Calculated properties

aqueous conversion of [Cu(NH2OH)(OH)(H2O)3]⁺ (square pyramidal, doublet, ligand bound by 1 amine N, protonated at O on N) to [Cu(NH2OH)(OH)(H2O)4]⁺ (octahedral, doublet, ligand bound by 1 amine N, protonated at O on N), balanced by liquid water; ligand, in any protonation state: hydroxylamine by r²SCAN-D4/SMD//B3LYP-D4 with no outer waters (remark: not checked against measurements) → standard Gibbs energy change at 25 °C 1.9 kJ/mol